Simulation summary

When AlIn2P2As [P3m1] is calculated with PW91, the hole mass (harmonic mean over directions) is 0.121 m_e. We ran PBEsol on Ta2O5 [Cmmm] and found that its hole mass (harmonic mean over directions) is 2.201 m_e. We ran PBEsol on PbLi2SiO4 [P3_121] and found that its hole mass (harmonic mean over directions) is 1.088 m_e. Experiment gives MgO (Fm-3m) a shear modulus of 131 GPa (periclase, 298 K, VRH aggregate from single-crystal moduli), a Young's modulus of 294.7 GPa (ceramic, 298 K, sample density 3.506 g/cm3), a C11 of 291 GPa (single crystal) and a C12 of 91 GPa (rock-salt). When MgO [Fm-3m] is calculated with revPBE+D3(BJ), the hole mass (harmonic mean over directions) is 0.884 m_e, the shear modulus (Hill average) is 134.1 GPa, the Young's modulus (Hill average) is 314.6 GPa, the elastic constant C11 is 316.4 GPa and the elastic constant C12 is 82.13 GPa. We ran PBEsol on ScCdInO4 [R3m] (-3% biaxial strain in the (11-20) plane) (remark: doubtful) and found that its hole mass (harmonic mean over directions) is 1.633 m_e and its energy relative to the unstrained cell is 12.65 meV/atom. When AgLi2Br3 [C2/m] is calculated with PBE (remark: doubtful), the hole mass (harmonic mean over directions) is 0.979 m_e. We ran PBE on W2GaCuO8 [P2] (-3% [100] uniaxial strain, lateral dimensions fixed) (remark: doubtful) and found that its hole mass (harmonic mean over directions) is 2.850 m_e. When Ga2S2Te [I4_1md] is calculated with LDA (remark: doubtful), the hole mass (harmonic mean over directions) is 0.471 m_e. When a freestanding sheet of BiSbSeTe2 (+4% in-plane biaxial strain) is calculated with rVV10, the hole mass (harmonic mean over directions) is 0.700 m_e, the energy relative to the unstrained cell is 22.73 meV/atom and the mean in-plane stress, positive in tension is 2.625 N/m. When ordered InGa0.5Al0.5O3 [P-6m2] (under an applied pressure of 4 GPa) is calculated with r2SCAN, the hole mass (harmonic mean over directions) is 1.898 m_e. We ran PBEsol on ZrSiN2O [Cc] (remark: doubtful) and found that its hole mass (harmonic mean over directions) is 1.905 m_e. We ran PBE on CdSnO3 [R32] (-0.8% biaxial strain in the (11-20) plane) (remark: doubtful) and found that its hole mass (harmonic mean over directions) is 1.670 m_e. We ran optB88-vdW on ScPbAsI2 [P-6m2] and found that its hole mass (harmonic mean over directions) is 0.785 m_e. We ran PBE on WSnO5 [Pm] (+1.6% equibiaxial strain in (001), other strain components zero) and found that its hole mass (harmonic mean over directions) is 2.117 m_e. When ScInCu2O4 [P-31m] is calculated with GLLB-SC, the hole mass (harmonic mean over directions) is 2.518 m_e. When LuAgO2 [R-3m] is calculated with PBE, the hole mass (harmonic mean over directions) is 1.178 m_e.